Computed values

We ran rVV10+SOC on Hf2PtSe4Te2 [P3m1] and found that its density of states within about 0.2 eV of the Fermi level is 0.201 states/eV per atom.
We ran r2SCAN+SOC on CaAuLi [Imm2] (pressure: 1.5 GPa) and found that its density of states within about 0.2 eV of the Fermi level is 0.442 states/eV per atom.
When Zr3Mo [Cmmm] is calculated with r2SCAN+D3(BJ)-ATM, the density of states within about 0.2 eV of the Fermi level is 1.159 states/eV per atom.
We ran TPSS on PdCu6Zn [P4/mmm] and found that its density of states within about 0.2 eV of the Fermi level is 0.300 states/eV per atom.
We ran GGA-PBEsol on Ag4CuAl5 [P4/mmm] (constrained to the Ru4CuAl5 lattice) and found that its density of states within about 0.2 eV of the Fermi level is 0.294 states/eV per atom.
We ran LDA on Y2MoAl3 [R-3m] and found that its density of states within about 0.2 eV of the Fermi level is 0.789 states/eV per atom.
We ran LDA on HfNb2TiC4 [P2/m] and found that its density of states within about 0.2 eV of the Fermi level is 0.305 states/eV per atom.
When Ca2Ni3Au [R-3m] is calculated with HSE, the density of states within about 0.2 eV of the Fermi level is 0.514 states/eV per atom, the shear modulus (Hill average) is 40.38 GPa, the Young's modulus (Hill average) is 105.8 GPa, the elastic constant C11 is 148.8 GPa, the elastic constant C12 is 58.86 GPa and the elastic constant C13 is 66.79 GPa.